Simulation summary

## heavily vanadium-doped β-Ga₂O₃ (C2/m) with dopants occupying 4.17% of the gallium sites (1.6×10²¹ atoms/cm³), neutral dopant in a periodic supercell, site coordinated by 6 O, undoped r2SCAN lattice parameters, Cs site symmetry, without SOC
r2SCAN results
remark: not checked against measurements
V character at the bottom of the conduction band: 1.1 %
difference in conduction band edge energy between spin channels (minority minus majority): 0.014 eV